ScTaRuFe [F-43m], (110) surface, 6.6 Å film | GGA-PBEsol | work function: 4.32 eV
Ti3W4 [#166], (0001) facet, 6.3 Å slab | GGA-PBEsol | density of states within about 0.2 eV of the Fermi level: 1.394 states/eV per atom
Sc8Te [P-62m] | HSE06 hybrid DFT | density of states within about 0.2 eV of the Fermi level: 0.709 states/eV per atom
CsCl-type SmTl, (110) facet, 8.2 Å slab | SevenNet-l3i5 (machine-learned potential) | surface energy: 0.52 J/m²
Sn2GeSi3N8 [#9] | MACE-MPA-0 (machine-learned potential) | longitudinal speed of sound in a polycrystal: 7.278 km/s | transverse speed of sound in a polycrystal: 3.806 km/s | elastic Debye temperature: 539.1 K
Ti2Sn3Se10 [#2] | rVV10 | density of states within about 0.4 eV of the Fermi level: 0.421 states/eV per atom
Ba3Sc2Bi4 [C2/m], (110) surface, 13.8 Å film | HSE06 hybrid DFT | calculated band gap: 0.95 eV
Be2HgZnSeTe3 [#25] | PET-MAD-S 1.6 (machine-learned potential) | transverse speed of sound in a polycrystal: 2.144 km/s | elastic Debye temperature: 241.1 K
SrZnO2 [#166], (11-20) facet, 5.7 Å slab | HSE06 hybrid DFT | surface energy: 0.55 J/m²
InGa7P5As3 [Cm] | PET-OMAD-S (machine-learned potential) | energy of formation: -0.34 eV per atom
Chevrel-phase YMo6S8, point defect Vac_S^0 (next to 3 Mo and 1 Y), 30-atom supercell, referenced to the pure elements | r2SCAN+SOC (remark: doubtful: it includes the strain energy of another functional's geometry) | defect formation energy: 3.55 eV
SrFe2PAs [#107], point defect Ga_As, substituted fraction x = 1/5 | GGA-PBEsol | substitution energy: 1.29 eV
W3ReSSe7 [#6] | r2SCAN+rVV10 | energy of formation: -0.53 eV per atom
Pb4SnSSe4 [#87], (100) facet, 9.5 Å slab | DFT-LDA | electron affinity: 4.06 eV
Ca2Ir2Al3 [#12] | r2SCAN+SOC | density of states within about 0.4 eV of the Fermi level: 0.452 states/eV per atom
CoTeBr [#12] | r2SCAN meta-GGA | calculated smallest direct gap: 0.894 eV
GeSi13C2 [#8], point defect Vac_Si^0 (site 3 of 10), simulation box of 32 atoms | GGA-PBEsol | density of states within about 0.4 eV of the Fermi level: 0.171 states/eV per atom
Ca2Ir3O8 [#166] | r2SCAN meta-GGA | density of states within about 0.4 eV of the Fermi level: 0.543 states/eV per atom
Ba2ScPd4Sn3 [#115], point defect Sc_Pd^0 (site 3 of 3), 30-atom supercell, referenced to the pure elements | GGA-PBEsol | defect formation energy: 2.08 eV
HfSn2Pt2S10 [#156], point defect Vac_S^0 (site 10 of 10), 45-atom supercell, referenced to the pure elements | rVV10 | defect formation energy: 4.03 eV
CdInSbSe [#160], point defect Ga_Cd, substituted fraction x = 1/7 | DFT-LDA (remark: doubtful) | substitution energy: 0.71 eV
In2GaBP4 [#6], point defect Vac_In^0 (site 2 of 2), simulation box of 32 atoms | HSE06 hybrid DFT | calculated widest gap near the Fermi level: 0.599 eV | calculated gap between filled and empty levels: 0.000 eV
Cu2SiTe3 [Fdd2], (010) surface, 6.2 Å film | r2SCAN meta-GGA | work function: 5.12 eV
CaZnSi [P63/mmc], (11-20) surface, 4.2 Å film | HSE06 hybrid DFT (remark: doubtful: this k-mesh is coarse for a metal) | ionization potential: 3.41 eV